DFT results

- Al4 Ir1 Rh1 (010) surface [C2/m], 5.4 Å thin film: GGA-PBEsol surface energy σ 2.38 J/m²
- Pb5 S3 Se2 (110) surface [I4/mmm], 9.0 Å thin film: MACE-MPA-0 (machine-learned potential) surface energy σ 0.23 J/m²
- Cd3 Te4 Zn1 (110) surface [Pmc2₁], 8.6 Å thin film: SOGGA (remark: doubtful: it includes the strain energy of another functional's geometry) surface energy σ 0.36 J/m²
- Mg1 Rh2 Si1 (001) surface [Cmcm], 14.0 Å thin film: r²SCAN+rVV10 (remark: doubtful: it includes the strain energy of another functional's geometry) surface energy σ 2.30 J/m²
- Co1 P2 Sr1 V1 (100) surface [I4̄m2], 3.8 Å thin film: HSE06 (remark: doubtful: it includes the strain energy of another functional's geometry) surface energy σ 0.90 J/m²
- Ru4 Ti5 Zn1 (101) surface [P4/mmm], 9.0 Å thin film: GGA-PBEsol surface energy σ 2.96 J/m²
- K1 Li1 Te2 Zn1 (100) surface [I4̄m2], 4.3 Å thin film: r²SCAN+D3(BJ)-ATM surface energy σ 0.37 J/m²
- LaY4As5 [C2/m], (110) surface, 7.8 Å film: BLYP (remark: doubtful: it includes the strain energy of another functional's geometry) surface energy σ 1.20 J/m²
- RhSn2 [Fm-3m], (311) surface, 11.4 Å film: vdW-DF3-opt1 (remark: doubtful: it includes the strain energy of another functional's geometry) surface energy σ 1.21 J/m²
- RhNiCu2 [C2/m], (010) surface, 3.8 Å film: HSE06 (remark: doubtful: it includes the strain energy of another functional's geometry) surface energy σ 1.42 J/m²
- S6 Sn5 (110) surface [C2/m], 11.8 Å thin film: GGA-PBEsol (remark: doubtful: the cells may differ in a second way, such as a distortion that only some of them made, so their differences needn't come from the stated change) surface energy σ 0.15 J/m²
- Ge2 Hf1 O8 Sn1 (100) surface [Cmmm], 9.7 Å thin film: r²SCAN+rVV10 surface energy σ 1.54 J/m²
- Nb1 Sc1 Si1 (100) surface [P4/nmm], 3.8 Å thin film: PET-OMAD-S (machine-learned potential) surface energy σ 1.90 J/m²
- Ag1 Ba2 Sr1 (010) surface [Pnma], 11.1 Å thin film: MACE-MPA-0 (machine-learned potential) surface energy σ 0.24 J/m²
- Ag1 Bi1 Sr1 (112̄0) surface [R3̄m], 7.5 Å thin film: SevenNet-0 (machine-learned potential) surface energy σ 0.44 J/m²
- Bi2 N1 Ti6 (0001) surface [P3̄m1], 14.4 Å thin film: HISS (remark: doubtful: it includes the strain energy of another functional's geometry) surface energy σ 1.70 J/m²
- N1 O2 Zr6 (001) surface [Pnnm], 14.6 Å thin film: HSE06 (remark: doubtful: it includes the strain energy of another functional's geometry) surface energy σ 1.83 J/m²
- Pd1 Ta1 (110) surface [P4/nmm], 9.3 Å thin film: HSE06 (remark: doubtful: it includes the strain energy of another functional's geometry) surface energy σ 2.36 J/m²
- Ge1 Ni1 V1 (010) surface [P2₁/m], 12.1 Å thin film: r²SCAN surface energy σ 2.12 J/m²
- As1 C2 Si1 Ti4 (112̄0) surface [P6̄m2], 4.6 Å thin film: SevenNet-l3i5 (machine-learned potential) surface energy σ 2.17 J/m²
- Al3 As5 B2 (112̄0) surface [R3m], 7.5 Å thin film: LDA (remark: doubtful: it includes the strain energy of another functional's geometry) surface energy σ 0.72 J/m²
- Al2 Ga2 N1 P3 (112̄0) surface [P3m1], 7.3 Å thin film: r²SCAN (remark: doubtful: it includes the strain energy of another functional's geometry) surface energy σ 0.51 J/m²
- B2 Ca1 Pt6 (101̄1) surface [P6/mmm], 3.6 Å thin film: PET-OMat-S (machine-learned potential) surface energy σ 1.48 J/m²
- La1 Rh1 Si1 (001) surface [P2₁3], 6.3 Å thin film: HSE06 (remark: doubtful: it includes the strain energy of another functional's geometry) surface energy σ 1.39 J/m²
- As1 Pd8 Zn2 (001) surface [Immm], 6.6 Å thin film: GGA-PBEsol surface energy σ 1.54 J/m²
- Al5 Ba1 Pd2 (010) surface [Immm], 11.0 Å thin film: GGA-PBEsol surface energy σ 1.28 J/m²
- Co2 Pt3 (110) surface [I4/mmm], 3.8 Å thin film: r²SCAN+SOC (remark: doubtful: it includes the strain energy of another functional's geometry) surface energy σ 2.19 J/m²
- Al1 Au1 Ti1 (110) surface [I4mm], 10.4 Å thin film: HSE06 (remark: doubtful: it includes the strain energy of another functional's geometry) surface energy σ 1.57 J/m²
- CaNi2SiAs [I4mm], (100) surface, 7.9 Å film: HSE06 (remark: doubtful: it includes the strain energy of another functional's geometry) surface energy σ 1.22 J/m²
- Cu4 Pd5 W1 (110) surface [P4/mmm], 7.9 Å thin film: WC (remark: doubtful: it includes the strain energy of another functional's geometry) surface energy σ 2.17 J/m²
- Mg1 Pb2 S2 Se1 (112̄0) surface [P3m1], 8.1 Å thin film: GGA-PBEsol surface energy σ 0.39 J/m²
- Cu1 Pt2 (001) surface [I4/mmm], 16.7 Å thin film: LDA+SOC surface energy σ 2.44 J/m²